Ba5Pt2Zn5 in C2/m, monoclinic | r2SCAN meta-GGA | bulk modulus K 26 GPa
Mg2TiGa in P4/mmm, tetragonal | r2SCAN meta-GGA | atomic volume 18 Å^3/atom
PrPtSb in P63mc | r2SCAN meta-GGA | total DOS at the Fermi energy calculated with SOC 0.25 per eV per atom
TiV4Ru5 in P4/mmm, tetragonal | r²SCAN + SOC | μ_orb of Ti (spins ∥ c) -0.004 Bohr magnetons | orbital magnetic moment of titanium with spins along the a axis -0.004 Bohr magnetons
CdZr4(PO4)6 in R-3 | r2SCAN meta-GGA | energy spacing of the two uppermost valence bands 0.04 eV
CsMgScF6 in Imma, orthorhombic | r2SCAN meta-GGA | electronic band gap at the r2SCAN level without SOC 6.87 eV
Y2Ag3Ga in Pmm2, orthorhombic | r2SCAN meta-GGA | atomic volume 22 Å^3/atom
Ba2CdP2 in Cmc21, orthorhombic | HSE06 hybrid DFT | calculated energy gap 1.4 eV
BaLaCrO4 in I4mm, tetragonal | r²SCAN+U | bulk modulus K 144 GPa
Ba2Pt4AuGe3 in P-4m2, tetragonal | r2SCAN meta-GGA | plasma frequency ωp 4.08 eV | rms Fermi velocity ⟨v_F²⟩^(1/2) 5.33 ×10⁵ m/s | product of resistivity and mean free path 16.5 ×10⁻¹⁶ Ω m² | min. plasma freq. 2.55 eV | highest plasma frequency ωp in any direction 4.67 eV | ρ × λ (best axis) 12.7 ×10⁻¹⁶ Ω m²
KNi(CO3)2 in R-3, rhombohedral | r²SCAN+U | stiffness coefficient c11 119 GPa | stiffness coefficient c12 28.5 GPa | stiffness coefficient c13 34.5 GPa | stiffness coefficient c33 58.8 GPa | stiffness coefficient c44 19.4 GPa | stiffness coefficient c14 9.4 GPa
ytterbium nickel borocarbide in I4/mmm, tetragonal | r2SCAN meta-GGA | unscreened Drude plasma energy 3.14 eV | lowest unscreened intraband plasma energy over electric-field directions 3.07 eV | lowest plasmon frequency 18.93 eV | plasmonic quality factor −ε1/ε2 at 633 nm 0.11 | solar energy absorption of an opaque layer 42 % | daylight transmittance of a 10 nm film 26 %
TiNb4Rh5 in P4/mmm, tetragonal | r2SCAN meta-GGA | spectral width of the indefinite-permittivity range 0.00 eV | mean interband ε″ (800–2500 nm) 36
CsHgRhF6 in P312 | r2SCAN meta-GGA | ab-plane hole mass 38 m_0
Nb2RuPd in P4/mmm, tetragonal | r2SCAN meta-GGA | bulk modulus K 211 GPa
K3PaSe8 in I-42m, tetragonal | HSE06 hybrid DFT | calculated Eg (direct) 2.17 eV | calculated electronic band gap Eg with SOC included 1.99 eV | calculated minimum direct band gap with spin-orbit coupling 2.02 eV
Y3Mg3Ir2Zn in P-62m, hexagonal | r2SCAN meta-GGA | shortest Mg–Zn distance 2.73 Å | shortest Mg–Ir distance 2.81 Å | shortest Y–Ir distance 2.99 Å
MgPdF4 in Cmmm, orthorhombic | r2SCAN meta-GGA | splitting between the top valence band and the next same-spin band 0.09 eV
La3GaSi3 in Imm2, orthorhombic | r2SCAN meta-GGA | average QTAIM charge of La 1.26 e | average QTAIM charge of Ga -0.61 e | average QTAIM charge of Si -1.06 e
MgPt9Zn2 in P4/mmm, tetragonal | r2SCAN meta-GGA | shortest Pt–Zn distance 2.74 Å | shortest Pt–Pt distance 2.75 Å | shortest Mg–Pt distance 2.76 Å
AgSiF6 in P-1, triclinic | r2SCAN meta-GGA | effective mass of holes at 13° to the ac-plane normal 3.4 m_0 | effective mass of holes at 20° to the a-axis 8.0 m_0 | mh at 24° to [001] 12 m_0
hafnium in P63/mmc, hexagonal | r2SCAN meta-GGA | perceptual lightness L* 76 | a* 3 | color parameter b* 0.00 | CIELAB chroma C* 3
Li4RhIn in P21/m, monoclinic | r2SCAN meta-GGA | imaginary dielectric function ε2 (interband only) at 0.5 eV 46 | imaginary dielectric function ε2 (interband only) at 0.75 eV 31 | imaginary dielectric function ε2 (interband only) at 1 eV 35 | imaginary dielectric function ε2 (interband only) at 1.25 eV 26 | imaginary dielectric function ε2 (interband only) at 1.5 eV 21 | imaginary dielectric function ε2 (interband only) at 2 eV 13
Tutton salt Tl2Mn(SeO4)2·6H2O | HSE06 hybrid DFT | calculated energy gap 4.4 eV